| Crystal | System | Functional | Remark | Core-level Si 2p binding-energy shift (relative to the same atom without the defect) [eV] |
|---|---|---|---|---|
| SiO2 on Si3N4 | Si atom (bonded to 3 O at 1.63 to 1.65 Å and 1 N at 1.71 Å; 0.0 Å from the defect's centre; 1.0 Å into the amorphous Si3N4 from the interface) at a regular Si atom (as a self-trapping site) (charge -2; 1.0 Å into the amorphous Si3N4 from the interface) in a stack | r²SCAN ΔSCF on HSE06 geometries | atoms' shifts narrowly missed their lab check; one small model of the interface; a lower structure may be missing; the frozen core made Si's shifts 12% too large in test molecules | -1.26 |